Simulation summary

crystal, symmetry, functional, result
CsNpOsO₆, "Imma, no. 74", r²SCAN, conduction-band density-of-states effective mass 4.4 mₑ; conduction band effective density of states N_c at 300 K 2.3e+20 cm^-3; energy separation to the next conduction band of the same spin 0.21 eV; hole eff. mass 0.83 mₑ; hole density-of-states effective mass 3.5 mₑ; hole effective density of states (Nv) at 300 K 1.7e+20 cm^-3
C₁₇H₁₂N₂O₄, "P1̄, no. 2", r2SCAN+rVV10, conduction-band density-of-states effective mass 11 mₑ; conduction band effective density of states N_c at 300 K 9e+20 cm^-3; energy distance from the lowest conduction band to the next 0.02 eV; hole eff. mass 16 mₑ; hole density-of-states effective mass 8.4 mₑ; hole effective density of states (Nv) at 300 K 6.1e+20 cm^-3
NaCa₂EuF₈, "I4/mmm, no. 139", r²SCAN, conduction-band density-of-states effective mass 16 mₑ; conduction band effective density of states N_c at 300 K 1.6e+21 cm^-3; exchange splitting between the conduction band minima of the two spin channels 3.80 eV; hole density-of-states effective mass 37 mₑ; hole effective density of states (Nv) at 300 K 5.5e+21 cm^-3; energy separation to the next valence band of the same spin 0.00 eV
C₁₀H₁₂F₆O₆, "P2₁/c, no. 14", r2SCAN+rVV10, conduction-band density-of-states effective mass 13 mₑ; conduction band effective density of states N_c at 300 K 1.1e+21 cm^-3; energy distance from the lowest conduction band to the next 0.00 eV; hole eff. mass 43 mₑ; hole density-of-states effective mass 20 mₑ; hole effective density of states (Nv) at 300 K 2.3e+21 cm^-3